tetragonal TiCaO<sub>3</sub>; DFT (PBE); ρ<sub>calc</sub>: 3.942 g/cm^3; average nearest-neighbour interatomic distance: 2.057 Å; unit-cell edge length a: 5.409 Å; c-axis lattice parameter: 7.829 Å; ⟨d⟩ from the Ca site to its 12 NNs: 2.739 Å [lab value: a = 5.498, c = 7.783 Å (tetragonal, high-temperature phase, between 1498 and 1634 K); TiCaO3 (perovskite, Pnma): density 4 g/cm³ (specific gravity)]
lanthanum scandium gallium oxide (La<sub>2</sub>ScGaO<sub>6</sub>) in P4/mmm; DFT (PBE); ρ<sub>calc</sub>: 6.363 g/cm^3; average nearest-neighbour interatomic distance: 2.137 Å; unit-cell edge length a: 5.625 Å; c-axis lattice parameter: 4.030 Å; ⟨d⟩ from the Ga site to its 6 NNs: 1.965 Å